DFT results

ZnTiO3 (#2) | r2SCAN | volume per atom: 14 Å^3/atom